First-principles data

Compound  Space group  Functional  Remark  E_form [eV atom⁻¹]  measured
NiAs  Cmc21  DFT (PBEsol)  doubtful: it includes the strain energy of another functional's geometry  -0.31  NiAs (hexagonal, P63/mmc): formation enthalpy -72 kJ/mol (298 K)
ordered SbP₁.₅As₀.₅Al  Amm2  DFT (PBE)  -  0.00  -
L12 AgPt₃  Pm-3m  r²SCAN+rVV10  -  0.00  -
AsGa3N2Sb2  Cm  DFT (PBEsol)  -  -0.05  -
Cd₃SeTe₂  I-4m2  DFT (PBE)  -  -0.47  -
ordered NiGe₀.₅Si₀.₅  Pmn2₁  DFT (LDA)  doubtful: it includes the strain energy of another functional's geometry  -0.46  -
LiSi2  I4/mcm  DFT (PBEsol)  -  0.22  -
NbAlB₄  Pmmm  PET-OMat-S (machine-learned potential)  -  -0.33  -
LaAuTi2O6  P4/mmm  MACE-MPA-0 (machine-learned potential)  -  -2.73  -
Sn₃Ta₃C₄Ge₂  P3m1  rev-vdW-DF2  -  0.50  -
Sn2ZrTiO6  P4mm  DFT (PBEsol)  -  -2.42  -
TlPbI₂Br  Pmmm  DFT (PBEsol)  -  -0.74  -
Ga₃Al₂N₂Sb₃  Cm  DFT (PBEsol)  -  -0.18  -
SnGe₂N₄  Pm  MACE-MPA-0 (machine-learned potential)  -  0.06  -
VNiSi  F-43m  LAK  -  -0.26  -
SrLaSn₂O₆  R32  DFT (PBE)  -  -2.26  -
willemite-II Si3N4  I-43d  PET-OMat-S+D3(BJ) (machine-learned potential)  -  -1.21  Si3N4 (phase not stated): formation enthalpy -787.8 kJ/mol, or -1.166 eV/atom (298.15 K)
ZrNb₂N₃  P-3m1  PET-OMAD-S (machine-learned potential)  -  -1.44  -
ZrWS4  P2/m  rev-vdW-DF2  -  -1.12  -
Ba₄GeSeTe₄  R3m  MACE-MPA-0 (machine-learned potential)  -  -1.43  -
NaAlSTe  Pmm2  DFT (PBEsol)  -  -0.82  -
In3PAs2  Cmc21  PET-MAD-S 1.6 (machine-learned potential)  -  -0.37  -
Ba₃SrNb₂O₉  P-3m1  MACE-MPA-0 (machine-learned potential)  -  -2.98  -
Gd₂Cu₂Pb  P4/mbm  PBE+U  -  -0.33  -